First-principles data

1. 2H-MoS2 (space group P63/mmc), Cl on S's site next to Re on Mo's site, 2H polytype, at the measured lattice, charge 0: DFT-r2SCAN (remark: such values missed their lab check, which had only other elements) initial-state Mo 3d binding-energy shift from the perfect crystal (mean over 2 atoms 4.2 Å from the defect's centre) -0.04 eV, initial-state S 2p binding-energy shift from the perfect crystal (one atom 4.5 Å from the defect's centre, the lower in value of 2 sorts there) -0.01 eV, initial-state S 2p binding-energy shift from the perfect crystal (one atom 4.5 Å from the defect's centre, the higher in value of 2 sorts there) 0.07 eV